First-principles data

Calculations on a surface Al atom (bonded to 5 O, and to O of the adsorbate; 1.7 Å below the adsorbate-free surface's top heavy atom) beside intact adsorbed acetic acid on hydroxylated (1-102) surface of α-Al2O3 with OH coverages of 4.1 nm⁻² (terminal) and 4.1 nm⁻² (bridging) (areal coverage of 0.82 per square nanometer) with r2SCAN ΔSCF on r2SCAN+rVV10 geometries (remark: a bond of the surface opens) yield an E_B(Al 2p3/2) − E_B(substrate Al 2p3/2) of -0.04 eV, an initial-state Al 2p3/2 chemical shift referenced to the substrate signal of -0.24 eV and a core-hole screening contribution to the Al 2p3/2 BE shift relative to the substrate signal of 0.20 eV.